{"formula": "SiC", "sg": "No. 216", "case": "Si-site Ta at a perfect (undissociated) screw dislocation, Burgers vector 1/2⟨110⟩, line along ⟨110⟩, core structure: glide set, reconstructed with a double period, one defect per 12.3 Å of line", "xc": "r2SCAN", "remark": "this method missed its lab check in Si", "binding energy to the dislocation in charge state +1 (positive = attractive) [eV]": 1.22}
{"formula": "GaAs", "sg": "No. 216", "case": "Ga-site Ni impurity at the Lomer edge dislocation with As core, Burgers vector 1/2⟨110⟩, line along ⟨110⟩, glide plane (001), core structure: 5/7 ring, one defect per 16.0 Å of line", "xc": "dielectric-dependent r2SCAN hybrid on r2SCAN geometries", "remark": "the same calculation in r2SCAN missed its lab check in Si; may be much too strong, as the cell's other dislocations add to the shear; includes the potential of a charged line, which depends on the cell; the crystal between the cell's cores is strongly sheared", "binding energy to the dislocation in charge state -1 (positive = attractive) [eV]": 0.79}
{"formula": "InP", "sg": "No. 216", "case": "Bi_P at the In core of the 30° Shockley partial dislocation, Burgers vector 1/6⟨112⟩, line along ⟨110⟩, glide plane (111), core structure: glide set, with its core atoms paired along the line, one defect per 16.7 Å of line", "xc": "HSE06 on r2SCAN geometries", "remark": "the same calculation in r2SCAN missed its lab check in Si", "binding energy to the dislocation in charge state 0 (positive = attractive) [eV]": 0.43}
{"formula": "BN", "sg": "No. 216", "case": "N-site As at a perfect (undissociated) screw dislocation, Burgers vector 1/2⟨110⟩, line along ⟨110⟩, lowest core structure found, one defect per 10.2 Å of line", "xc": "r2SCAN", "remark": "this method missed its lab check in Si", "binding energy to the dislocation (positive = attractive) at a Fermi level 1.66 eV above the VBM [eV]": 1.16, "binding energy to the dislocation (positive = attractive) at a Fermi level 3.68 eV above the VBM [eV]": 1.25}
{"formula": "Si", "sg": "No. 227", "case": "bismuth impurity on silicon site at an intrinsic (vacancy-type) Frank partial dislocation, Burgers vector 1/3⟨111⟩, line along ⟨110⟩, fault plane (111), core structure: 5/7 ring, with every atom fourfold, one defect per 15.4 Å of line", "xc": "HSE06 on r2SCAN geometries", "remark": "the same calculation in r2SCAN missed its lab check", "binding energy to the dislocation (positive = attractive) at a Fermi level 0.17 eV above the VBM [eV]": 0.73, "binding energy to the dislocation (positive = attractive) at a Fermi level 0.92 eV above the VBM [eV]": 0.84}
{"formula": "GaN", "sg": "P63mc", "case": "Se on N's site at the threading screw (c-type) dislocation, Burgers vector [0001], line along [0001], lowest core structure found, one defect per 10.4 Å of line", "xc": "HSE06 on r2SCAN geometries", "remark": "the same calculation in r2SCAN missed its lab check in Si", "binding energy to the dislocation (positive = attractive) at a Fermi level 1.36 eV above the VBM [eV]": 2.20, "binding energy to the dislocation (positive = attractive) at a Fermi level 3.07 eV above the VBM [eV]": 3.28}
{"formula": "ZnO", "sg": "No. 186", "case": "N substituting for O at a mixed (a+c) threading dislocation, Burgers vector 1/3⟨11-23⟩, line along [0001], glide plane (1-100), lowest core structure found, one defect per 10.4 Å of line", "xc": "r2SCAN", "remark": "this method missed its lab check in Si; the core shifts or is rebuilt, so it depends on the defects' spacing; may not be converged with the cell's size", "binding energy to the dislocation (positive = attractive) at a Fermi level 0.11 eV above the VBM [eV]": 1.09, "binding energy to the dislocation (positive = attractive) at a Fermi level 1.19 eV above the VBM [eV]": 0.31}
{"formula": "Ge", "sg": "No. 227", "case": "Ge-site N at a perfect (undissociated) screw dislocation, Burgers vector 1/2⟨110⟩, line along ⟨110⟩, core structure: glide set, reconstructed with a double period, one defect per 16.1 Å of line", "xc": "r2SCAN", "remark": "this method missed its lab check in Si", "binding energy to the dislocation (positive = attractive) at a Fermi level 0.05 eV above the VBM [eV]": 1.38, "binding energy to the dislocation (positive = attractive) at a Fermi level 0.15 eV above the VBM [eV]": 1.54}
{"formula": "AlN", "sg": "No. 186", "case": "Na substituting for Al at a mixed (a+c) threading dislocation, Burgers vector 1/3⟨11-23⟩, line along [0001], glide plane (1-100), lowest core structure found, one defect per 10.0 Å of line", "xc": "r2SCAN", "remark": "this method missed its lab check in Si; may not be converged with the cell's size", "binding energy to the dislocation in charge state -2 (positive = attractive) [eV]": 2.85, "binding energy to the dislocation in charge state 0 (positive = attractive) [eV]": 4.46, "binding energy to the dislocation in charge state -1 (positive = attractive) [eV]": 3.37}
{"formula": "GaP", "sg": "No. 216", "case": "O substituting for P at the P core of a 30° Shockley partial, Burgers vector 1/6⟨112⟩, line along ⟨110⟩, glide plane (111), core structure: glide set, with its core atoms paired along the line, one defect per 15.4 Å of line", "xc": "HSE06 on r2SCAN geometries", "remark": "the same calculation in r2SCAN missed its lab check in Si; includes the potential of a charged line, which depends on the cell", "binding energy to the dislocation (positive = attractive) at a Fermi level 0.36 eV above the VBM [eV]": 0.51, "binding energy to the dislocation (positive = attractive) at a Fermi level 1.34 eV above the VBM [eV]": 2.40}
{"formula": "Ta", "sg": "No. 229", "case": "substitutional Re on the Ta site at the 1/2⟨111⟩ screw dislocation, Burgers vector 1/2⟨111⟩, line along ⟨111⟩, one defect per 8.5 Å of line", "xc": "r2SCAN on PBEsol geometries", "remark": "this method missed its lab check; only the best place tried, as it's hardly bound or is repelled", "defect–dislocation binding energy, positive for attraction [eV]": -0.03}
{"formula": "GaSb", "sg": "No. 216", "case": "Be interstitial at the Sb-core 90° Shockley partial dislocation, Burgers vector 1/6⟨112⟩, line along ⟨110⟩, glide plane (111), core structure: glide set, with the double-period reconstruction, one defect per 17.3 Å of line", "xc": "HSE06 on r2SCAN geometries", "remark": "the same calculation in r2SCAN missed its lab check in Si; the core shifts or is rebuilt, so it depends on the defects' spacing; includes the potential of a charged line, which depends on the cell; an electronic state is unsure", "binding energy to the dislocation (positive = attractive) for a mid-gap Fermi level, charge state -2 at the core and 0 in the bulk [eV]": 1.18}